HSE06 hybrid DFT predicts that migration of the Cl interstitial in elemental silicon (path: the lowest for long-range travel, charge +1) has a migration barrier of 2.01 eV.
B2GP-PLYP-D3(BJ)//ωB97X-D3(BJ) gives the gas-phase dissociative ionization e⁻ + EtC≡CEt → CH3CHCCCH2CH3 + H⁺ + 2 e⁻ (parent molecule: 3-hexyne) (remark: this method's mean absolute error is over its lab check's limit) a thermochemical threshold energy at 0 K of 17.24 eV.
harmonic transition-state theory on optB88-vdW//rev-vdW-DF2 gives NbF5(a) + H(a) → NbF4(a) + HF(a) on NbSi2(10-12) (Si-terminated) (remark: the same calculation in rev-vdW-DF2 missed its lab check on barriers; the saddle is only one stage's, and another may be higher; the barrier may be too low, as DFT didn't follow the whole path; DFT didn't follow the whole path) a log10 of the forward rate constant in s⁻¹ (200 °C, per site at unit coverages) of -6.6, a log10 of the forward rate constant in s⁻¹ (300 °C, per site at unit coverages) of -3.0, a log10 of the forward rate constant in s⁻¹ (400 °C, per site at unit coverages) of -0.5 and a log10 of the backward rate constant in s⁻¹ (300 °C, per site at unit coverages) of 2.2.
transition-state theory on r2SCAN+rVV10 gives the reaction Si-O + HCl → Si-Cl + H-O of one molecule with one Si-O bond in OSG (SiCOH) with one methyl group per Si atom (modeled as Si22C22O33H66) (at one 1.64 Å bond picked for a low transition state, with the attacked Si bonded to O at 1.61, O at 1.64, O at 1.64 and C at 1.84 Å, and the leaving O to 2 Si at an angle of 127° to the bond) (remark: not checked against measurements; the glass is a bond-switching model; rough, as the saddle's unstable mode wasn't resolved; no tunnelling or back reaction) a log10 of the prefactor in s⁻¹ (including the zero-point term, 900 °C) of 11.4.
r2SCAN-D4//ωB97X-D3(BJ) predicts that gaseous OsBr4 (name: osmium tetrabromide) (remark: a ground state's spin is unsure) has an electronic energy of the quintet relative to the singlet of -0.02 eV and an electronic energy of the triplet relative to the singlet of 0.24 eV.
ωB97X-D3(BJ) gives gaseous Ca(allyl)2 (name: bis(allyl)calcium) a Hirshfeld charge on the Ca atom of 0.65 e and a Hirshfeld charge on each allyl ligand of -0.32 e.
optB88-vdW//rev-vdW-DF2 gives the reaction Al(N(CH3)2)2Br* → Al(N(CH3)2)Br* + N(CH3)2* on Al-terminated Al3Ti(110) (remark: the same calculation in rev-vdW-DF2 missed its lab check) an activation barrier from the adsorbed reactant of 0.86 eV and an energy of the transition state relative to the gas-phase reactant of -2.03 eV.
DFT (PBEsol) predicts that wurtzite AlN in which Si replaces 8.33% of the cations and C replaces 8.33% of the anions (zero stress, one Al44Si4C4N44 special quasirandom structure (SQS)) (remark: not checked against measurements) has a lattice constant a of 3.113 Å and a lattice constant c of 4.984 Å.
HSE06 on r2SCAN geometries gives a Zn atom (bonded to 4 O at 1.88 to 2.09 Å) in amorphous indium gallium zinc oxide with an atomic ratio of In:Ga:Zn = 1:2:1 (non-defective cell, melt-quench realization 2) (remark: such values missed their lab check; a learned potential made the glass) a quadrupole coupling C_Q of ⁶⁷Zn of 24.1 MHz.
r2SCAN+rVV10 gives the reaction [C4H10N]* + MoO2Cl2 → Cl* + [C4H10N]MoO2Cl* at a full inhibitor layer of butylamine (bound by BuNH2 + OH* → C4H10N* + H2O; 3.6 per nm²), less one molecule per cell, on amorphous Al2O3 surface with an OH density of 7.2 nm⁻² (1.11 nm² of surface per supercell) (remark: not checked against measurements; one patch of a glass that a learned potential made; other bonds change too; the slab has a lower form) a reaction energy (from the separated reactants to the adsorbed products) of -1.78 eV and a reaction energy (from the separated reactants to the separated products) of 0.35 eV.
HSE06 on r2SCAN geometries predicts that an In atom (bonded to 5 O; 2.48 Å from the defect) at an O vacancy holding one H (charge -1; as H on metal; the missing O was bonded to 2 In and 1 Ga; nearest metals Ga at 1.8 Å, In at 2.2 Å, In at 2.5 Å, Ga at 3.2 Å and In at 3.5 Å) in low-density a-InGaZnO4 (ρ = 5.24 g/cm³) (remark: such values missed their lab check, which had only other elements; a learned potential made the glass; metals trap two of the electrons, and in HSE06 such forms are almost never as stable as charge +1; includes a lasting rearrangement of the glass) has a quadrupole coupling C_Q of ¹¹⁵In of 328 MHz.
r2SCAN-D4//PBE0-D3(BJ) gives the gas-phase reaction SnCl2(NCMe) → SnCl2 + MeCN (NCMe: acetonitrile) (remark: not checked against measurements) a bond dissociation enthalpy at 298 K of 59.6 kJ/mol.
r2SCAN + SOC + Boltzmann transport with a constant mean free path gives hexagonal PbPt (DFT-r2SCAN optimised crystal structure) (remark: the same calculation in r2SCAN missed its lab check; the mean Hall coefficient's sign depends on the scattering that is assumed) an ordinary weak-field Hall coefficient at 295 K (negative if electron-like) (field along a) of -0.448 ×10⁻¹⁰ m³/C, an ordinary weak-field Hall coefficient at 295 K (negative if electron-like) (field along c) of -0.688 ×10⁻¹⁰ m³/C and an ordinary weak-field Hall coefficient at 295 K (negative if electron-like) (averaged over directions) of -0.528 ×10⁻¹⁰ m³/C.
ωB97M-V//r2SCAN+rVV10 predicts that Mo(CO)6 adsorbed on a full inhibitor layer of methanesulfonic acid (bound by MeSO3H + OH* → CH3SO3* + H2O; 3.4 per nm²), less one molecule per cell, on amorphous SiO2 surface with an OH density of 4.1 nm⁻² (1.45 nm² of surface per supercell) (remark: not checked against measurements; one patch of a glass that a learned potential made; the slab has a lower form) has a molecular adsorption energy (negative if bound) of -0.91 eV.
rev-vdW-DF2//r2SCAN+rVV10 predicts that the reaction AcOH → C2H3O2* + H* (by C-H scission; AcOH = acetic acid) on pristine Cu(111) (0.88 nm² of surface per supercell) (remark: r2SCAN+rVV10 missed its lab check on barriers) has an activation barrier (from the adsorbed state) of 1.38 eV and a transition-state energy (relative to the separated reactants) of 0.91 eV.
RPBE//rev-vdW-DF2 gives BH2OC(CH3)(CHC(CH3)(O))* → acac* + BH2* on Ru(0001) (acac: acetylacetonate) (remark: not checked against measurements) a reaction energy (each species adsorbed separately) of 0.40 eV.